{"compound": "ordered Hf0.5Zr0.5O2", "space_group": "Cmmm", "system": "Li_Hf center, growth conditions chosen to minimise the dopant's formation energy, chemical potentials of -2.77 eV (Li) and -9.21 eV (Hf) referenced to the elements", "method": "r2SCAN with HSE06 band edges", "remark": "the host itself is unstable; the chemical potentials are unsure; not checked against measurements", "ΔEf(q = 0) with the Fermi energy at the VBM [eV]": 5.32, "ΔEf(q = -3) with the Fermi energy at the VBM [eV]": 8.36, "formation energy (EF = Eg/2) [eV]": 0.42}